DFT results

V_O defect in the interface region of a-Al<sub>2</sub>O<sub>3</sub> on a-InGaZn<sub>4</sub>O<sub>7</sub>, a-Al<sub>2</sub>O<sub>3</sub> side, 4.1 Å from interface 1, site with 3 Al nearest neighbors
functional: r²SCAN
remark: one site in one model; shallow levels aren't counted; the defect moves or rebonds away from this site; a lower structure may be missing
stable charge state q for any E<sub>F</sub> in the a-InGaZn<sub>4</sub>O<sub>7</sub> gap: 2 e